When Mn replacing Cu (5-fold site) in Sr₂MgCu₃As₄ [C222, No. 21] (on 1 of 9 sublattice sites) is calculated with DFT (r2SCAN), the lattice constant a is 6.211 Å, the lattice constant b is 6.189 Å, the lattice constant c is 10.36 Å, the mean distance from the doped site to its 5 nearest neighbours is 2.524 Å and the change in volume per atom is 1.272 %.

We ran DFT-PBEsol on Zr replacing vanadium in Nb₂VPt [P4₂/mmc, No. 131] (on 1 of 8 sublattice sites) (remark: doubtful) and found that its lattice constant a is 5.069 Å, its lattice constant c is 5.018 Å, its mean distance from the doped site to its 14 nearest neighbours is 2.995 Å and its change in volume per atom is 1.600 %.

When Ti₂Co₃Ge [P6₃/mmc, No. 194] is calculated with DFT (r2SCAN), the lattice constant a is 4.819 Å and the lattice constant c is 7.432 Å. In experiments on it, a = 4.867, c = 7.59 Å (MgZn2 type, x-ray diffraction).

We ran DFT-PBEsol on a (110) surface slab of Hf₂Au₃ (≈7-Å-thick layer) and found that its lattice constant a is 4.898 Å, its lattice constant b is 15.35 Å, its mean distance to the nearest neighbour is 2.798 Å and its height between the outermost atoms is 5.075 Å.

When Fe replacing Mo in WMoRuNi [Pmm2, No. 25] (on 1 of 8 sublattice sites) is calculated with DFT (r2SCAN), the lattice constant a is 2.732 Å, the lattice constant b is 4.311 Å, the lattice constant c is 4.666 Å, the mean distance from the doped site to its 12 nearest neighbours is 2.623 Å and the change in volume per atom is -1.076 %.

When Ir replacing Co (next to 10 Co and 2 Hf) in HfCo₈ [I4/mmm, No. 139] (on 1 of 24 sublattice sites) is calculated with DFT-PBEsol, the lattice constant a is 7.602 Å, the lattice constant c is 3.595 Å, the mean distance from the doped site to its 12 nearest neighbours is 2.583 Å and the change in volume per atom is 1.538 %.

When Pb replacing Al (site 1 of 3) in Ga₃Al₃As₅Sb [Pm, No. 6] (on 1 of 12 sublattice sites) is calculated with DFT (r2SCAN), the lattice constant a is 7.107 Å, the lattice constant b is 4.102 Å, the lattice constant c is 9.999 Å, the mean distance from the doped site to its 4 nearest neighbours is 2.755 Å and the change in volume per atom is 2.009 %.

We ran DFT (r2SCAN) on Ga replacing Ge (5-fold site) in post-titanite CaGe₂O₅ (on 1 of 8 sublattice sites) and found that its lattice constant a is 7.368 Å, its lattice constant b is 8.318 Å, its lattice constant c is 5.720 Å, its mean distance from the doped site to its 5 nearest neighbours is 1.916 Å and its change in volume per atom is 0.973 %.

When Te replacing Po in Rb₂PoBr₆ [Fm3̄m, No. 225] (on 1 of 4 sublattice sites) is calculated with DFT (r2SCAN), the lattice constant a is 10.94 Å, the mean distance from the doped site to its 6 nearest neighbours is 2.714 Å and the change in volume per atom is -0.692 %.

When LaNi4Zn8 [C2/m] is calculated with DFT (r2SCAN), the lattice constant a is 9.943 Å, the lattice constant b is 8.609 Å and the lattice constant c is 4.997 Å.

When Sn substituting for Ge in ZrPdGe [Pnma] (1 in 8) is calculated with DFT (r2SCAN), the lattice constant a is 6.752 Å, the lattice constant b is 3.994 Å, the lattice constant c is 7.773 Å, the mean distance from the doped site to its 9 nearest neighbours is 2.808 Å and the change in volume per atom is 1.965 %.

When Al replacing In (site 2 of 2) in ordered In₀.₇₅Ga₀.₂₅As₀.₅Sb₀.₅ [Pmm2, No. 25] (on 1 of 12 sublattice sites) is calculated with DFT (r2SCAN), the lattice constant a is 4.371 Å, the lattice constant b is 8.788 Å, the lattice constant c is 6.214 Å, the mean distance from the doped site to its 4 nearest neighbours is 2.588 Å and the change in volume per atom is -1.277 %.